Simulation summary

Within Boltzmann equation in r²SCAN, with Li's mass set to 23, trigonal LiPmTe$_{2}$ (P3m1) (temperature: 300, mass of: Li, mass: 23.0) is found to have a r2SCAN Boltzmann-transport lattice thermal conductivity κ$_{lat}$ at 300 K, averaged over x, y and z, with the mass of one element artificially changed of 2.99 W/(m·K), a maximum directional κ$_{L}$ at 300 K from the r2SCAN phonon Boltzmann transport equation with one element's mass modified of 3.71 W/(m·K), a r2SCAN BTE phonon thermal conductivity κ$_{ph}$ in the direction of poorest heat conduction at 300 K, with one element assigned a different mass of 1.57 W/(m·K), a ratio of maximum to minimum directional lattice thermal conductivity at 300 K from the Boltzmann transport equation with r2SCAN and an altered atomic mass for one element of 2.37, a r2SCAN BTE isotope-pure κ$_{ph}$ at T = 300 K, averaged over directions, with one element assigned a different mass of 3.02 W/(m·K) and a mean relative phonon linewidth at 300 K (BTE, r2SCAN, one element's mass changed) of 2.23 %.